In experiments on unstrained Mg3Sb2 (α, P-3m1), the band gap is 0.82 eV (298 K). According to r²SCAN, trigonal Mg₃Sb₂ (biaxial ε∥ = +1%, (112̄0) plane) has a computed VBM–CBM gap of 0.56 eV. According to PBE+SOC, NiCu5Al2 [R-3m] (on the lattice of AgCu5Al2) has a computed VBM–CBM gap of 0.00 eV. At the PBE level, rhombohedral CGeOSn [R3m, #160] (with the lattice vectors of PbGeCO) shows a computed VBM–CBM gap of 0.00 eV. At the B3PW91 level, cubic ordered AlSb₀.₇₅As₀.₂₅ [P4̄3m, #215] shows a computed VBM–CBM gap of 1.87 eV.